Simulation summary

compound & space group & system & functional & result & measured \\
\hline
(100)-oriented MnCo surface & Imma, #74 & - & r²SCAN & surface energy per unit area 2.15 J m-2 & - \\
brown phase BaNd₂CuO₅ & - & - & r²SCAN & spin polarisation of the current along its most favourable direction 0.00 %; maximum altermagnetic spin splitting 0.00 eV; mean altermagnetic band splitting 0.000 eV; E(lowest non-altermagnetic order) − E(lowest altermagnetic order) -1.5 meV per magnetic atom & - \\
Na2NbSbO6 & R3 & - & r²SCAN & bulk modulus 84 GPa & - \\
FeNi2 & Cmcm & (310) surface & r²SCAN & surface energy per unit area 2.31 J m-2 & - \\
SiF₄ & I4̄3m, #217 & - & r2SCAN+D4 & mass density 2.34 g/cm^3; formation energy with respect to competing phases -3342 meV/atom & density = 2.18 g/cm³ \\
Ta₂Ni₅Ir₂Se & I4/mmm, #139 & - & r2SCAN+rVV10 & ΔEf -0.46 eV/atom & - \\
Na₃AcBi₂Se₆ & C2/m, #12 & - & r2SCAN+rVV10 & atomic volume 27.6 Å^3/atom & - \\
Bi₂O₅ & C2/c, #15 & NSP calculation & r2SCAN+rVV10 & ΔEf -0.81 eV/atom & - \\
Na2MnFe2(PO4)3 & C2/c & - & r2SCAN+U & bulk modulus 114 GPa & - \\
ScCo2Ge & Fm-3m & - & r²SCAN & ΔEf -0.41 eV/atom & - \\
BaSrZrO₄ & C2/m, #12 & - & r²SCAN & mass density 5.61 g/cm^3 & - \\
NbRuIn2Sn3 & Fmm2 & - & r²SCAN & ΔEf -0.08 eV/atom & - \\
AlTiS₃ & P1̄, #2 & - & r2SCAN+rVV10 & ΔEf -1.38 eV/atom & - \\
Zr2Mn3Bi & P63/mmc & - & r²SCAN & mass density 8.11 g/cm^3; formation energy with respect to competing phases 86 meV/atom; cohesive energy per atom 4.05 eV/atom; DOS at EF 0.52 per eV per atom & - \\
YGeRuO6 & P-31c & - & r²SCAN & bulk modulus 173 GPa & - \\
LiYZr₂N₄ & R3̄m, #166 & - & r2SCAN+rVV10 & bulk modulus 147 GPa & - \\